Computed values

Compound & System & Functional & Remark & EKS − E_CBM for the filled defect level, q = -1 [eV] \\
\hline
substitutional H on an O site in amorphous indium tin oxide (In/Sn = 5/1) & site average & HISS & a learned potential made the glass; not checked against measurements; leaves out levels buried in the valence band, so may be too shallow; some of its traps are shallow in r2SCAN, and may ionise in a larger cell & -1.08 \\